Cd₂HgTe₃ in Cmc2₁
functional: vdW-DF-cx
remark: doubtful: it includes the strain energy of another functional's geometry
energy of mixing from HgTe and CdTe in the P63mc structure: 3.099 meV/atom